Calculated properties

According to RPBE-D3//r2SCAN+rVV10, Zr(NMe2)4 adsorbed on GaN(0001), with OH on three in four of the top Ga atoms and H2O on the rest (non-dissociative adsorption, θ = 0.95 nm⁻²) (remark: not checked against measurements; the slab has an unscreened polarization field; the surface is metastable, as it has a lower form; at best metastable, as a reacted form is lower in r2SCAN+rVV10) has an adsorption energy E_ads (negative = exothermic) of -1.02 eV.